Relaxed structures from a DFT study of a W vacancy near the interface of h-BN on monolayer WSe2

They can include metastable forms and reference structures, such as a clean host or a free molecule. Learned potentials proposed many of the starting structures, and made any amorphous part.

A periodic cell (B84N84Se32W15, charge -3, net moment 1 μB), relaxed in HSE06+D3(BJ):
215
Lattice="13.1978 0 0 0 11.4296 0 0 0 16.7688" pbc="T T T"
Se 0.969 1.208 1.625
Se 4.377 1.167 1.626
Se 7.648 1.176 1.598
Se 10.893 1.212 1.568
Se 2.718 3.929 1.63
Se 6.051 4.039 1.571
Se 9.297 4.059 1.587
Se 12.549 4.057 1.575
Se 1.066 6.808 1.578
Se 4.366 6.83 1.6
Se 7.668 6.906 1.596
Se 10.958 6.919 1.589
Se 2.733 9.673 1.626
Se 6.014 9.735 1.585
Se 9.335 9.759 1.596
Se 12.693 9.777 1.643
W 6.024 0.191 3.239
W 9.299 0.242 3.24
W 12.525 0.322 3.24
W 4.471 3.038 3.24
W 0.945 3.088 3.24
W 7.666 3.097 3.24
W 10.919 3.099 3.24
W 2.706 5.869 3.24
W 6.036 5.913 3.24
W 12.581 5.935 3.24
W 9.317 5.958 3.24
W 1.156 8.676 3.239
W 4.408 8.74 3.238
W 7.674 8.81 3.239
W 10.985 8.811 3.24
Se 2.719 3.93 4.85
Se 2.733 9.677 4.849
Se 12.693 9.776 4.837
Se 0.966 1.21 4.86
Se 4.376 1.166 4.851
Se 7.647 1.176 4.881
Se 10.892 1.213 4.911
Se 6.051 4.039 4.909
Se 9.297 4.059 4.893
Se 12.549 4.058 4.905
Se 1.066 6.809 4.901
Se 4.365 6.831 4.879
Se 7.668 6.907 4.883
Se 10.958 6.919 4.89
Se 6.014 9.735 4.893
Se 9.334 9.759 4.883
B 3.144 9.174 8.249
B 2.676 0.193 8.283
B 9.275 0.194 8.303
N 4.089 0.463 8.297
N 10.688 0.464 8.306
B 0.321 1.011 8.256
B 6.918 1.011 8.276
N 1.735 1.282 8.296
N 8.333 1.282 8.313
B 4.561 1.823 8.255
B 11.161 1.825 8.28
N 5.976 2.099 8.279
N 12.573 2.099 8.281
B 2.205 2.641 8.267
B 8.803 2.642 8.287
N 3.619 2.914 8.272
N 10.218 2.915 8.292
B 6.444 3.458 8.277
B 13.045 3.458 8.28
N 1.261 3.73 8.28
N 7.86 3.731 8.289
B 4.088 4.274 8.273
B 10.689 4.276 8.291
N 5.502 4.548 8.307
N 12.101 4.548 8.321
B 1.732 5.09 8.278
B 8.331 5.091 8.285
N 3.146 5.364 8.279
N 9.746 5.365 8.293
B 5.973 5.908 8.3
B 12.574 5.908 8.311
N 0.789 6.178 8.313
N 7.388 6.179 8.308
B 3.618 6.725 8.271
B 10.218 6.725 8.284
N 5.033 6.997 8.305
N 11.632 6.997 8.314
B 1.262 7.54 8.273
B 7.86 7.54 8.278
N 2.675 7.811 8.273
N 9.274 7.813 8.281
B 5.502 8.358 8.273
B 12.104 8.358 8.277
N 0.319 8.629 8.277
N 6.918 8.629 8.283
B 9.745 9.175 8.275
N 4.56 9.445 8.27
N 11.159 9.445 8.278
B 0.791 9.991 8.264
B 7.388 9.991 8.278
N 2.203 10.263 8.293
N 8.802 10.263 8.307
B 5.031 10.807 8.267
B 11.633 10.807 8.272
N 6.447 11.079 8.281
N 13.045 11.079 8.271
N 2.673 0.195 11.624
N 9.272 0.195 11.624
B 4.087 0.468 11.624
B 10.686 0.467 11.624
N 0.317 1.012 11.624
N 6.915 1.012 11.624
B 1.731 1.284 11.624
B 8.329 1.284 11.624
N 4.559 1.828 11.624
N 11.158 1.828 11.624
B 5.972 2.1 11.624
B 12.572 2.1 11.624
N 2.202 2.645 11.624
N 8.801 2.645 11.624
B 3.616 2.917 11.624
B 10.215 2.916 11.624
N 6.444 3.461 11.624
N 13.043 3.461 11.624
B 1.26 3.733 11.624
B 7.858 3.733 11.624
N 4.088 4.277 11.624
N 10.686 4.277 11.624
B 5.501 4.549 11.624
B 12.101 4.549 11.624
N 1.731 5.094 11.624
N 8.33 5.094 11.624
B 3.145 5.366 11.624
B 9.744 5.366 11.624
N 5.973 5.91 11.624
N 12.572 5.91 11.624
B 0.788 6.183 11.624
B 7.387 6.182 11.624
N 3.616 6.727 11.624
N 10.215 6.727 11.624
B 5.03 6.999 11.624
B 11.629 6.999 11.624
N 1.259 7.543 11.624
N 7.858 7.543 11.624
B 2.674 7.816 11.624
B 9.272 7.815 11.624
N 5.502 8.36 11.624
N 12.1 8.36 11.624
B 0.317 8.632 11.624
B 6.915 8.632 11.624
N 3.145 9.176 11.624
N 9.744 9.176 11.624
B 4.558 9.448 11.624
B 11.158 9.448 11.624
N 0.788 9.992 11.624
N 7.387 9.992 11.624
B 2.202 10.265 11.624
B 8.801 10.264 11.624
N 5.03 10.809 11.624
N 11.629 10.808 11.624
B 6.444 11.081 11.624
B 13.044 11.081 11.624
B 9.275 0.193 14.945
N 10.689 0.464 14.942
N 8.334 1.282 14.934
N 5.502 4.548 14.941
N 12.102 4.548 14.928
B 5.974 5.907 14.947
B 12.575 5.907 14.937
N 0.79 6.178 14.935
N 7.389 6.178 14.939
N 5.034 6.997 14.942
N 11.633 6.997 14.934
N 8.802 10.263 14.94
B 2.676 0.192 14.964
N 4.09 0.463 14.95
B 0.321 1.01 14.992
B 6.918 1.01 14.972
N 1.735 1.282 14.952
B 4.561 1.823 14.993
B 11.161 1.825 14.969
N 5.976 2.098 14.969
N 12.573 2.098 14.968
B 2.205 2.64 14.981
B 8.804 2.642 14.961
N 3.619 2.913 14.976
N 10.218 2.914 14.956
B 6.445 3.458 14.97
B 13.045 3.458 14.968
N 1.261 3.73 14.968
N 7.861 3.73 14.959
B 4.089 4.273 14.975
B 10.689 4.275 14.957
B 1.733 5.09 14.97
B 8.331 5.091 14.963
N 3.147 5.363 14.968
N 9.746 5.364 14.955
B 3.618 6.724 14.976
B 10.219 6.725 14.964
B 1.262 7.539 14.975
B 7.86 7.54 14.97
N 2.675 7.811 14.974
N 9.275 7.813 14.967
B 5.503 8.357 14.974
B 12.104 8.357 14.971
N 0.32 8.628 14.971
N 6.919 8.629 14.964
B 3.145 9.174 14.998
B 9.746 9.174 14.972
N 4.561 9.445 14.978
N 11.16 9.445 14.97
B 0.791 9.991 14.984
B 7.388 9.991 14.969
N 2.203 10.263 14.954
B 5.031 10.806 14.98
B 11.633 10.806 14.976
N 6.447 11.079 14.967
N 13.046 11.079 14.977

A periodic cell (B84N84Se32W15, charge -4, net moment 2 μB), relaxed in HSE06+D3(BJ):
215
Lattice="13.1978 0 0 0 11.4296 0 0 0 16.7688" pbc="T T T"
Se 4.336 1.126 1.629
Se 7.622 1.141 1.598
Se 0.97 1.154 1.611
Se 10.884 1.176 1.565
Se 2.699 3.895 1.635
Se 6.029 4.004 1.567
Se 9.279 4.019 1.589
Se 12.539 4.009 1.574
Se 1.049 6.776 1.573
Se 4.341 6.81 1.602
Se 7.647 6.871 1.598
Se 10.94 6.876 1.59
Se 2.704 9.668 1.625
Se 5.996 9.7 1.583
Se 9.315 9.726 1.597
Se 12.669 9.734 1.645
W 6.005 0.147 3.239
W 9.282 0.214 3.24
W 12.497 0.273 3.24
W 0.93 3.048 3.24
W 4.457 3.01 3.24
W 7.643 3.064 3.24
W 10.906 3.059 3.24
W 2.684 5.841 3.24
W 6.012 5.878 3.24
W 9.297 5.919 3.24
W 12.568 5.893 3.24
W 1.126 8.637 3.239
W 4.392 8.72 3.239
W 7.654 8.775 3.239
W 10.962 8.769 3.24
Se 4.335 1.126 4.849
Se 2.7 3.896 4.844
Se 2.704 9.671 4.85
Se 12.669 9.733 4.834
Se 7.621 1.14 4.88
Se 0.967 1.156 4.872
Se 10.883 1.176 4.915
Se 6.028 4.004 4.912
Se 9.279 4.019 4.891
Se 12.539 4.01 4.906
Se 1.049 6.777 4.906
Se 4.341 6.811 4.877
Se 7.647 6.871 4.88
Se 10.94 6.876 4.889
Se 5.995 9.7 4.895
Se 9.314 9.726 4.882
B 0.327 1.021 8.236
B 4.566 1.833 8.24
B 3.149 9.184 8.234
B 2.681 0.203 8.271
B 9.281 0.204 8.299
N 4.095 0.473 8.292
N 10.694 0.474 8.307
B 6.923 1.021 8.266
N 1.74 1.292 8.288
N 8.339 1.293 8.311
B 11.167 1.835 8.274
N 5.982 2.109 8.272
N 12.578 2.109 8.277
B 2.21 2.65 8.255
B 8.809 2.652 8.282
N 3.624 2.924 8.264
N 10.223 2.925 8.292
B 6.45 3.468 8.27
B 13.05 3.468 8.272
N 1.266 3.74 8.276
N 7.865 3.741 8.289
B 4.093 4.283 8.264
B 10.694 4.286 8.286
N 5.507 4.558 8.304
N 12.106 4.559 8.32
B 1.737 5.1 8.273
B 8.336 5.101 8.282
N 3.151 5.373 8.276
N 9.751 5.375 8.291
B 5.979 5.918 8.296
B 12.58 5.918 8.307
N 0.795 6.188 8.316
N 7.394 6.189 8.31
B 3.623 6.735 8.263
B 10.224 6.736 8.277
N 5.039 7.007 8.302
N 11.638 7.007 8.312
B 1.268 7.55 8.267
B 7.865 7.55 8.274
N 2.68 7.821 8.27
N 9.28 7.823 8.279
B 5.507 8.368 8.265
B 12.11 8.368 8.27
N 0.325 8.639 8.273
N 6.924 8.639 8.281
B 9.751 9.185 8.269
N 4.566 9.455 8.262
N 11.165 9.456 8.276
B 0.797 10.001 8.252
B 7.393 10.001 8.271
N 2.208 10.273 8.285
N 8.807 10.273 8.305
B 5.035 10.816 8.257
B 11.639 10.817 8.264
N 6.452 11.089 8.275
N 13.05 11.089 8.261
N 2.679 0.206 11.624
N 9.278 0.206 11.624
B 4.093 0.478 11.624
B 10.692 0.478 11.624
N 0.322 1.022 11.624
N 6.921 1.022 11.624
B 1.737 1.294 11.624
B 8.335 1.294 11.624
N 4.565 1.839 11.624
N 11.164 1.839 11.624
B 5.978 2.111 11.624
B 12.578 2.11 11.624
N 2.208 2.655 11.624
N 8.807 2.655 11.624
B 3.622 2.927 11.624
B 10.221 2.927 11.624
N 6.45 3.471 11.624
N 13.049 3.471 11.624
B 1.266 3.743 11.624
B 7.864 3.743 11.624
N 4.093 4.288 11.624
N 10.692 4.288 11.624
B 5.507 4.56 11.624
B 12.107 4.56 11.624
N 1.737 5.104 11.624
N 8.336 5.104 11.624
B 3.151 5.377 11.624
B 9.75 5.376 11.624
N 5.979 5.921 11.624
N 12.578 5.921 11.624
B 0.794 6.193 11.624
B 7.393 6.193 11.624
N 3.622 6.737 11.624
N 10.221 6.737 11.624
B 5.036 7.009 11.624
B 11.635 7.009 11.624
N 1.265 7.554 11.624
N 7.864 7.553 11.624
B 2.68 7.826 11.624
B 9.278 7.826 11.624
N 5.507 8.37 11.624
N 12.106 8.37 11.624
B 0.323 8.643 11.624
B 6.921 8.642 11.624
N 3.151 9.186 11.624
N 9.75 9.186 11.624
B 4.564 9.459 11.624
B 11.164 9.459 11.624
N 0.794 10.003 11.624
N 7.393 10.003 11.624
B 2.208 10.275 11.624
B 8.807 10.275 11.624
N 5.036 10.819 11.624
N 11.635 10.819 11.624
B 6.449 11.091 11.624
B 13.05 11.092 11.624
B 9.281 0.203 14.949
N 10.694 0.473 14.941
N 8.339 1.292 14.936
N 5.508 4.558 14.943
N 12.107 4.558 14.929
B 12.58 5.917 14.941
N 0.795 6.188 14.932
N 7.394 6.188 14.938
N 5.039 7.006 14.945
N 11.638 7.007 14.936
N 8.808 10.273 14.942
B 2.681 0.202 14.977
N 4.095 0.472 14.955
B 0.327 1.021 15.012
B 6.923 1.02 14.981
N 1.741 1.292 14.96
B 4.566 1.832 15.008
B 11.167 1.835 14.974
N 5.982 2.108 14.975
N 12.578 2.109 14.971
B 2.211 2.65 14.993
B 8.809 2.652 14.966
N 3.625 2.923 14.984
N 10.223 2.924 14.956
B 6.45 3.467 14.978
B 13.05 3.467 14.976
N 1.266 3.74 14.972
N 7.866 3.74 14.959
B 4.094 4.283 14.984
B 10.695 4.285 14.962
B 1.738 5.099 14.975
B 8.337 5.101 14.966
N 3.152 5.373 14.972
N 9.751 5.374 14.957
B 5.979 5.917 14.951
B 3.623 6.734 14.984
B 10.224 6.735 14.97
B 1.268 7.549 14.98
B 7.865 7.549 14.974
N 2.68 7.82 14.977
N 9.28 7.822 14.968
B 5.508 8.367 14.982
B 12.11 8.367 14.977
N 0.325 8.638 14.974
N 6.924 8.638 14.966
B 3.149 9.184 15.013
B 9.751 9.184 14.978
N 4.566 9.454 14.985
N 11.165 9.455 14.972
B 0.797 10.001 14.996
B 7.394 10.001 14.976
N 2.208 10.273 14.962
B 5.036 10.816 14.991
B 11.639 10.816 14.983
N 6.452 11.089 14.972
N 13.051 11.089 14.987

A periodic cell (B84N84Se32W16), relaxed in r2SCAN+rVV10:
216
Lattice="13.1978 0 0 0 11.4296 0 0 0 16.7688" pbc="T T T"
Se 1.905 1.327 1.573
Se 5.201 1.323 1.573
Se 8.504 1.327 1.573
Se 11.8 1.323 1.573
Se 0.251 4.184 1.573
Se 3.553 4.184 1.574
Se 6.85 4.184 1.573
Se 10.152 4.184 1.574
Se 1.901 7.037 1.573
Se 5.204 7.042 1.573
Se 8.5 7.037 1.573
Se 11.803 7.042 1.574
Se 0.253 9.899 1.574
Se 3.55 9.898 1.573
Se 6.852 9.899 1.574
Se 10.149 9.898 1.573
W 0.255 0.374 3.238
W 3.553 0.372 3.238
W 6.854 0.374 3.238
W 10.152 0.372 3.238
W 1.903 3.233 3.238
W 5.202 3.229 3.238
W 8.502 3.233 3.238
W 11.801 3.229 3.238
W 0.253 6.087 3.238
W 3.554 6.088 3.238
W 6.852 6.087 3.238
W 10.153 6.088 3.238
W 1.902 8.944 3.238
W 5.202 8.947 3.238
W 8.502 8.944 3.238
W 11.801 8.947 3.238
Se 1.905 1.327 4.903
Se 5.201 1.323 4.904
Se 8.504 1.327 4.903
Se 11.8 1.323 4.904
Se 0.251 4.184 4.904
Se 3.553 4.184 4.903
Se 6.849 4.184 4.904
Se 10.152 4.184 4.903
Se 1.901 7.037 4.904
Se 5.204 7.042 4.903
Se 8.5 7.037 4.904
Se 11.803 7.042 4.903
Se 0.253 9.899 4.903
Se 3.55 9.898 4.904
Se 6.852 9.899 4.903
Se 10.149 9.898 4.904
N 3.812 0.402 8.338
N 10.411 0.402 8.338
B 4.284 1.763 8.348
B 10.883 1.763 8.348
N 3.341 2.851 8.348
N 9.94 2.851 8.348
B 3.812 4.212 8.346
B 10.411 4.212 8.346
N 5.226 4.484 8.345
N 11.825 4.484 8.345
B 1.456 5.028 8.346
B 8.055 5.028 8.347
N 2.869 5.301 8.348
N 9.468 5.301 8.348
N 0.513 6.117 8.338
N 7.112 6.117 8.338
B 0.985 7.478 8.348
B 7.584 7.478 8.348
N 0.042 8.566 8.348
N 6.641 8.566 8.348
B 0.513 9.927 8.346
B 7.112 9.927 8.346
N 1.927 10.199 8.345
N 8.526 10.199 8.345
B 4.755 10.743 8.346
B 11.354 10.743 8.347
N 6.169 11.016 8.348
N 12.768 11.016 8.348
B 2.398 0.13 8.352
B 8.997 0.13 8.352
B 0.042 0.947 8.364
B 6.641 0.947 8.364
N 1.455 1.218 8.376
N 8.054 1.218 8.376
N 5.698 2.036 8.362
N 12.297 2.036 8.362
B 1.927 2.579 8.363
B 8.526 2.579 8.363
B 6.17 3.396 8.356
B 12.768 3.396 8.356
N 0.985 3.667 8.36
N 7.584 3.667 8.36
B 5.697 5.845 8.352
B 12.296 5.845 8.352
B 3.341 6.662 8.364
B 9.94 6.662 8.364
N 4.755 6.933 8.376
N 11.353 6.933 8.376
N 2.399 7.751 8.362
N 8.998 7.751 8.362
B 5.226 8.293 8.363
B 11.825 8.293 8.363
B 2.87 9.111 8.356
B 9.469 9.111 8.356
N 4.285 9.382 8.36
N 10.883 9.382 8.36
N 2.396 0.134 11.622
N 8.995 0.134 11.623
B 3.81 0.406 11.622
B 10.409 0.406 11.623
N 0.039 0.95 11.623
N 6.638 0.95 11.623
B 1.453 1.222 11.622
B 8.052 1.222 11.623
N 4.281 1.767 11.622
N 10.88 1.767 11.623
B 5.695 2.039 11.623
B 12.294 2.039 11.623
N 1.925 2.583 11.622
N 8.524 2.583 11.623
B 3.339 2.855 11.622
B 9.938 2.855 11.623
N 6.167 3.4 11.623
N 12.766 3.4 11.623
B 0.982 3.672 11.623
B 7.581 3.672 11.623
N 3.81 4.216 11.623
N 10.409 4.216 11.623
B 5.224 4.488 11.623
B 11.823 4.488 11.623
N 1.453 5.032 11.623
N 8.052 5.032 11.623
B 2.867 5.304 11.623
B 9.466 5.304 11.623
N 5.695 5.849 11.623
N 12.294 5.849 11.623
B 0.51 6.121 11.623
B 7.109 6.121 11.623
N 3.339 6.665 11.622
N 9.937 6.665 11.623
B 4.753 6.937 11.622
B 11.352 6.937 11.623
N 0.982 7.481 11.623
N 7.581 7.481 11.623
B 2.396 7.754 11.622
B 8.995 7.754 11.623
N 5.224 8.298 11.622
N 11.823 8.298 11.623
B 0.039 8.57 11.623
B 6.638 8.57 11.623
N 2.867 9.114 11.622
N 9.466 9.114 11.623
B 4.281 9.386 11.622
B 10.88 9.386 11.623
N 0.51 9.931 11.622
N 7.109 9.931 11.623
B 1.925 10.203 11.622
B 8.524 10.203 11.623
N 4.753 10.747 11.622
N 11.352 10.747 11.623
B 6.167 11.019 11.622
B 12.766 11.019 11.623
B 2.398 0.13 14.893
B 8.997 0.13 14.893
N 3.812 0.402 14.907
N 10.411 0.402 14.908
B 0.042 0.947 14.882
B 6.641 0.947 14.882
N 1.455 1.218 14.87
N 8.054 1.218 14.87
B 4.284 1.763 14.897
B 10.883 1.763 14.897
N 5.698 2.036 14.883
N 12.297 2.036 14.883
B 1.927 2.579 14.882
B 8.526 2.579 14.882
N 3.341 2.851 14.897
N 9.94 2.851 14.897
B 6.17 3.396 14.889
B 12.769 3.396 14.889
N 0.985 3.668 14.886
N 7.584 3.668 14.886
B 3.812 4.212 14.899
B 10.411 4.212 14.899
N 5.226 4.484 14.901
N 11.825 4.484 14.901
B 1.456 5.028 14.899
B 8.055 5.028 14.899
N 2.87 5.301 14.897
N 9.468 5.301 14.897
B 5.697 5.845 14.893
B 12.296 5.845 14.893
N 0.513 6.117 14.908
N 7.112 6.117 14.908
B 3.341 6.662 14.882
B 9.94 6.662 14.882
N 4.755 6.933 14.87
N 11.354 6.933 14.87
B 0.985 7.478 14.897
B 7.584 7.478 14.897
N 2.399 7.751 14.883
N 8.998 7.751 14.883
B 5.227 8.293 14.882
B 11.825 8.293 14.882
N 0.042 8.566 14.897
N 6.641 8.566 14.897
B 2.87 9.111 14.889
B 9.469 9.111 14.889
N 4.285 9.382 14.885
N 10.884 9.382 14.885
B 0.513 9.927 14.899
B 7.112 9.927 14.899
N 1.927 10.199 14.901
N 8.526 10.199 14.901
B 4.755 10.743 14.899
B 11.354 10.743 14.899
N 6.169 11.016 14.897
N 12.768 11.016 14.897
